## TiP-type HfAs
r2SCAN results
density: 10.65 g cm⁻³
E_hull (compound itself excluded from the hull): -192 meV atom⁻¹
energy of cohesion: 5.77 eV/atom
total DOS at the Fermi energy: 0.29 per eV per atom

## Sb solute in Cu under −1.5 GPa at T = 350 °C
LDA results
remark: positive pressure is hydrostatic tension
solute-vacancy binding energy E_b: 0.608 eV
solute–vacancy exchange barrier: 0.494 eV
Q (impurity diffusion): 1.73 eV
log base 10 of the solute diffusivity in square centimeters per second: -16.04

## PdTa2S6 (No. 12), neutral vacant S site, S-rich conditions
r2SCAN+rVV10 results
energy of formation: 1.97 eV

## Rb3W2Co4As6 (No. 139), (001) facet, alt. termination
r2SCAN results
surface energy γ: 0.64 J m-2

## AlB2-type USi2, (10-10) facet
PBE results
workfunction: 4.46 eV
measured: USi2 (phase not stated): work function 3 eV (thermionic emission)

## SrNi2B2 (No. 139)
r2SCAN results
total magnetic moment per atom: 0.00 μ_B/atom

## MgZn5N4 (No. 59)
r2SCAN results
density: 5.78 g cm⁻³
energy of cohesion: 2.97 eV/atom
total DOS at the Fermi energy: 0.00 per eV per atom

## MgAlBO4 (Pnma)
G0W0@r2SCAN results
G0W0-corrected r2SCAN minimum direct band gap: 10.08 eV
difference between the direct and fundamental band gaps (G0W0 from r2SCAN): 0.09 eV